## m-HfO₂, Nb_Hf-Oᵢ complex, charge 0, spin 1/2, about C1 symmetry, nucleus: Hf with 7 O at 2.05 to 2.26 Å, 3.12 Å from the atom with the most spin
PBEsol on HSE06 geometries results
remark: this charge is never the stable one
net spin on the atom (in its Voronoi cell): -0.004 electrons